{"compound": "thermal ALD of TiSi2 on Si-terminated C49-TiSi2(021) (axes a < c < b) from TiF4, then SiH2I2", "system": "doses: 10 Pa for 2 s then 100 Pa for 10 s, with 5 s purges", "method": "a mean-field microkinetic model on r2SCAN+rVV10//rev-vdW-DF2 (worse than guessing on published processes)", "remark": "this model missed its lab check; some by-products' volatility is assumed; self-limited growth, off the film's composition", "net Si growth per cycle at 300 °C [atoms/nm²]": 0.64, "net Ti growth per cycle at 300 °C [atoms/nm²]": 0.56}
{"compound": "thermal ALD Ti5Si3 film on a Ti5Si3(0001) substrate with mixed Si/Ti termination, dosed with Ti[CH3CH(CH3)O]4, then SiHCl3, then H2", "system": "doses: 10 Pa for 2 s then 100 Pa for 10 s then 100 Pa for 10 s, with 5 s purges", "method": "a mean-field microkinetic model on r2SCAN+rVV10//rev-vdW-DF2 (worse than guessing on published processes)", "remark": "this model missed its lab check; the model has no sink for the precursor's carbon, so any that stays limits growth; some by-products' volatility is assumed; no growth of Ti5Si3, with solid TiCl3 favoured; that may be false, as this functional puts deposition too far uphill", "net Si growth per cycle at 100 °C [atoms/nm²]": 0.00, "net Ti growth per cycle at 100 °C [atoms/nm²]": 0.00}